Computed values

HSE12 predicts that tetragonal RePd2Co intermetallic [I4/mmm, tetragonal] has a density of states within about 0.2 eV of the Fermi level of 0.477 states/eV per atom and a mean Fermi velocity of 5.776 10⁵ m/s.

PBEsol predicts that monoclinic Sr2IrCd2 intermetallic [C2/m, monoclinic] has a density of states within about 0.2 eV of the Fermi level of 0.473 states/eV per atom.

PBEsol gives Pd2Co3Pt2Ni [I-4m2] (-1.5% biaxial strain in the (100) plane) (remark: doubtful: the cells may differ in a second way, such as a distortion that only some of them made, so their differences needn't come from the stated change) a density of states within about 0.2 eV of the Fermi level of 1.176 states/eV per atom.

r2SCAN+SOC gives tetragonal calcium iridium iron phosphide CaIrFeP2 [I-4m2, tetragonal] a density of states within about 0.2 eV of the Fermi level of 0.328 states/eV per atom.

HSEsol predicts that orthorhombic CaIrPb2 intermetallic [Cmcm, orthorhombic] (+2% (001) biaxial strain, out-of-plane dimension fixed) has a density of states within about 0.2 eV of the Fermi level of 0.404 states/eV per atom, an energy relative to the unstrained cell of 9.526 meV/atom and a mean in-plane stress, positive in tension of 3.107 GPa.

HSE06 gives hexagonal MoCo3 intermetallic [P-6m2, hexagonal] (remark: doubtful: the run may have ended in a false, metastable or unconverged electronic or spin state) a density of states within about 0.2 eV of the Fermi level of 0.379 states/eV per atom and a spin polarisation near the Fermi level of -6.83 %.

rSCAN predicts that Pd2Ni2GeSi [P4mm] has a density of states within about 0.2 eV of the Fermi level of 0.148 states/eV per atom.

mBEEF gives Co5Si [P-3m1] a density of states within about 0.2 eV of the Fermi level of 0.748 states/eV per atom, a spin polarisation near the Fermi level of -55.98 % and a largest spin moment on one atom of 1.981 μB.

PBEsol predicts that tetragonal MnFe3Co intermetallic [I4mm, tetragonal] has a density of states within about 0.2 eV of the Fermi level of 0.966 states/eV per atom, a spin polarisation near the Fermi level of 10.84 % and a largest spin moment on one atom of 2.586 μB.

PBEsol gives tetragonal tungsten iron boride W2FeB2 [P4/mbm, tetragonal] a density of states within about 0.2 eV of the Fermi level of 0.501 states/eV per atom, a spin polarisation near the Fermi level of -43.48 %, a largest spin moment on one atom of 1.512 μB and an orbital moment of the most magnetic element of 0.106 μB.

r2SCAN+D3(BJ) predicts that TaTe2 [Fmm2] has a density of states within about 0.2 eV of the Fermi level of 0.869 states/eV per atom and a mean Fermi velocity of 2.728 10⁵ m/s.

r2SCAN+rVV10 predicts that orthorhombic Ta3W3Mo2 intermetallic [Immm, orthorhombic] has a density of states within about 0.2 eV of the Fermi level of 0.470 states/eV per atom.